At the ωB97M-V//ωB97X-D3(BJ) level, the gas-phase dissociation HfClBr⁺ → HfBr + Cl⁺ (remark: not checked against measurements) shows a dissociation energy at 0 K of 10.67 eV.
According to PBEsol + a Boltzmann size-effect model, B11 TiCu (monocrystalline, zero surface specularity, mean over crystallographic orientations) (remark: not checked against measurements; its bulk resistivity comes from a calculation that missed its lab check) has an electrical resistivity at T = 295 K for a square cross-section interconnect line with 5 nm width of 37.7 μΩ-cm, an electrical resistivity at T = 295 K for a square cross-section interconnect line with 10 nm width of 26.8 μΩ-cm, an electrical resistivity at T = 295 K for a square cross-section interconnect line with 20 nm width of 21.4 μΩ-cm and an electrical resistivity at T = 295 K for a square cross-section interconnect line with 50 nm width of 18.4 μΩ-cm.
At the HSE06 hybrid DFT level, a carbon–silicon divacancy in 4H-silicon carbide (P63mc, hexagonal) (4H polytype, charge -3, spin 1/2, on the hexagonal site of C and the quasi-cubic site of Si, about Cs symmetry, nucleus: Si with 4 C at 1.87 to 1.90 Å, 6.2 Å from the atom with the most spin, mean of 2 alike) (remark: the isotropic part lacks core polarization) shows an isotropic hyperfine interaction with the ²⁹Si nucleus of -16.9 MHz and a ²⁹Si anisotropic hyperfine parameter b (with A∥ = a + 2b) of -1.23 MHz.
At the transition-state theory on optB88-vdW//r2SCAN+rVV10 level, the reaction Ru(tmm)(CO)3 → C7H5O3Ru* + H* (by C-H scission; Ru(tmm)(CO)3 = tricarbonyl(trimethylenemethane)ruthenium) on bare Co(0001) slab (10 Pa gas pressure, 0.84 nm² cell) (remark: r2SCAN+rVV10 missed its lab check on sticking probabilities; with estimated vibrations) shows a decadic logarithm of the reverse reaction rate constant, k in s⁻¹, at 250 °C of 10.3 and a log10 of the reaction probability at 250 °C of 0.0.
According to HSE06 hybrid DFT, vanadium incorporated on the Si sublattice in alpha-quartz silica (P3221, trigonal) (total magnetic moment 0 μB for q = +1 and 1 μB for q = 0) has a ΔQ (+1/0) of 1.80 amu^½ Å and a largest atomic displacement between the +1 and 0 charge states of 0.19 Å.
According to r2SCAN ΔSCF, Zr incorporated on the Hf sublattice complexed with a native O interstitial in baddeleyite-type hafnium oxide (charge 0, on the O site with 3 Hf at 2.04 to 2.14 Å, atom: O with 1 O at 1.49 Å, 1 Zr at 2.19 Å and 2 Hf at 2.27 to 2.43 Å, part of the defect) (remark: such values missed their lab check) has a ΔE_B(O 1s) relative to the perfect-crystal O site average of 2.18 eV, an initial-state O 1s binding-energy shift with respect to the O site average in the pristine crystal of 2.27 eV and a core-hole screening component of the O 1s XPS chemical shift with respect to the mean over oxygen sites in the defect-free crystal of -0.09 eV.
At the ωB97X-D3(BJ) level, the gas-phase oxidative addition Mo(CH2CHCH2)Cp(CO) + CH3OH → MoH(CH2CHCH2)(CH3O)Cp(CO) shows a ΔS‡(298 K, 1 bar) relative to separated reactants on the singlet surface of -184.6 J/(mol K) and a ΔZPVE from the separated reactants to the singlet TS of -3.6 kJ mol⁻¹.
At the r2SCAN on r2SCAN+rVV10 geometries level, a C atom (in C3H9Si; bonded to 3 H and Si; one of 3 alike) of reacted SiMe3Cl (split into C3H9Si (on O) and Cl (on In)) on bare bixbyite In2O3(111) (coverage 0.56 per nm²) (remark: other products may be lower) shows a net Bader charge of the carbon atom in the ground state of -0.78 e, a q_Bader(C) with the core hole (hole charge included) of -1.43 e, a Bader electrons gained by the adsorbate upon core-hole creation (overestimates the charge transfer) of 0.12 and an initial-state C 1s CLS range over like atoms (max − min) of 0.08 eV.
According to r2SCAN+rVV10, ferroelectric t-PbTiO3(001) (P4mm) between (001)-oriented platinum plates with no voltage across them (17 cation planes thick, ending in TiO2, fcc Pt strained to fit the film, abrupt single-domain model, with Sn in place of all the outermost cations at its top interface, polarized away from the top interface, planes counted from the interface that the polarization points away from) (remark: not checked against measurements) has an out-of-plane polar cation–anion displacement in cation layer 13 of 0.34 Å, an out-of-plane polar cation–anion displacement in cation layer 14 of 0.46 Å, an out-of-plane polar cation–anion displacement in cation layer 15 of 0.34 Å, an out-of-plane polar cation–anion displacement in cation layer 16 of 0.43 Å and an out-of-plane polar cation–anion displacement in cation layer 17 of 0.42 Å.
At the RPBE level, Mn incorporated on the Co sublattice in CoSi2 (cobalt disilicide) (Fm-3m, cubic) shows a local magnetic moment of the Mn defect atom, positive when parallel to the cell's total moment of 1.55 μB.
According to r2SCAN ΔSCF on HSE06 geometries, an O atom (bonded to 2 Si at 1.59 to 1.63 Å with an angle of 127°; 1.6 Å from the defect's centre; 2.8 Å into the amorphous SiO2 from the interface at the Si face (0001) of 4H-SiC) at a Si dangling bond (backed by three O) (charge +1; 4.3 Å into the amorphous SiO2 from the interface at the Si face (0001) of 4H-SiC) in a stack of SiO2 on polar 4H-SiC surfaces (remark: atoms' shifts narrowly missed their lab check; one small model of the interface) has an oxygen 1s binding energy minus its average over the interior of the amorphous SiO2 lacking the defect of 1.34 eV.
At the r2SCAN+rVV10//rev-vdW-DF2 level, CH2(ads) on Si-terminated WSi2(112), tetragonal phase (remark: the same calculation in rev-vdW-DF2 missed its lab check; the surface itself rearranges) shows a formation energy ΔE_f with respect to gaseous CH4 and H2 of 0.51 eV.
At the transition-state theory on RPBE with PBEsol's prefactor level, a single Mo adatom on one layer of pseudomorphic Co on Rh(111) (remark: not checked against measurements; the adatom is metastable, as it's lower once it enters or rearranges the surface; it's partly embedded in the top layer; the added element's arrangement is assumed; the prefactor is assumed, and may be tenfold off) shows a rate constant k_ex(25 °C) per path for exchange with a surface atom of 14000 s⁻¹, a rate constant k_ex(100 °C) per path for exchange with a surface atom of 670000 s⁻¹, a rate constant k_ex(250 °C) per path for exchange with a surface atom of 5.6e+07 s⁻¹ and a rate constant k_ex(400 °C) per path for exchange with a surface atom of 6.5e+08 s⁻¹.
At the r2SCAN+rVV10 level, the reaction [C5H7O2]* + Ru(tmm)(CO)3 → [C5H7O2]Ru(tmm)(CO)2* + CO (Ru(tmm)(CO)3 = tricarbonyl(trimethylenemethane)ruthenium) at a full inhibitor layer of acetylacetone (enol) (bound by Hacac → C5H7O2* + ½ H2; 2.7 per nm²) on bare W(110) slab (1.48 nm² supercell) (remark: not checked against measurements; a higher saddle may lie on the way; the top may be a constrained point on the way into the layer) shows a transition-state energy relative to the separated reactants of 2.16 eV.
According to rev-vdW-DF2//r2SCAN+rVV10, the reaction C5H9O* → C4H9* + CO* at a full inhibitor layer of pivalic acid (bound by tBuCOOH → C5H9O* + O* + ½ H2; 2.6 per nm²) on bare Mo(110) (1.54 nm² cell) (remark: r2SCAN+rVV10 missed its lab check on layers' densities and losses; the products may lie far above their lowest places) has an E_rxn, adsorbed final state of 1.69 eV.
At the rev-vdW-DF2 level, I in place of one Si atom in the top plane of the Si-terminated tetragonal MoSi2(112) surface (I relaxes off the site) shows a height of the iodine atom over the uppermost atoms of the pristine surface of 1.42 Å, an I displacement from the ideal lattice site of 1.82 Å, a d_min(I–Mo) of 2.80 Å, a Bader effective charge of I of -0.38 e and a maximal displacement magnitude among host atoms of 0.16 Å.